We ran ωB97M-V/SMD//B3LYP-D4 on the aqueous cleavage of the Si-N bond of Si(NH2)2-NH in the ring Si(NH2)2NH(SiH2NH) (a cluster model of silicon nitride) by water (helped by H3PO4) (3 further explicit waters, etchant at 1 mol/L, associative path) (remark: this method missed its lab check) and found that its electronic energy change from the separated reactants to the first intermediate (adduct) is -77.9 kJ mol⁻¹, its electronic energy of TS2 (H transfer) relative to the separated reactants is -78.4 kJ mol⁻¹, its electronic energy change on forming the second intermediate (an adduct) from the isolated reactants is -101.8 kJ mol⁻¹ and its electronic energy of the third transition state (hydrogen transfer) with respect to the separated reactants is -97.0 kJ mol⁻¹.
When the wet-chemical oxidation of the Si-H bond of SiF3-H by H2O2 with added NH3 in aqueous solution (3 extra explicit H2O, preassociated etchant at 1 mol/L, multistep oxidation) is calculated with ωB97M-V/SMD//B3LYP-D4 (remark: this method missed its lab check), the electronic energy change from the separated reactants to the first intermediate (adduct) is -87.0 kJ mol⁻¹, the electronic energy at the second saddle point (forming Si···O bond) with the separated reactants taken as zero is -68.8 kJ mol⁻¹, the electronic energy change on forming the second intermediate (an adduct) from the isolated reactants is -83.7 kJ mol⁻¹ and the ΔE_elec of the product complex vs. separated reactants is -559.5 kJ mol⁻¹.